Calculated properties

## the reaction CHCHCHCHCHCHO* → CHCHCCHCHCHO* + H* on Rh(100)
rev-vdW-DF2 results
remark: not checked against measurements
reaction energy (each species adsorbed separately): -0.17 eV